- InGa5P2As4 in Cm, neutral Ga vacancy (site 4 of 5), 36-atom cell, from the pure elements: r²SCAN (remark: doubtful) defect formation energy 3.79 eV
- Hf<sub>4</sub>TiCN<sub>4</sub> in I4/m, neutral C on the N site (CN), 30-atom cell, μ<sub>i</sub> = μ<sub>i</sub>(pure element): r²SCAN defect formation energy 1.26 eV
- Mg4Au3Ge in P4/mmm, neutral Ge-on-Mg antisite (next to 8 Au and 6 Mg), 32-atom cell, from the pure elements: PET-MAD-S 1.6 (machine-learned potential) defect formation energy 1.57 eV
- RbK2Bi in Fm-3m, neutral Rb-on-K antisite, 32-atom cell, from the pure elements: SevenNet-l3i5 (machine-learned potential) defect formation energy 0.13 eV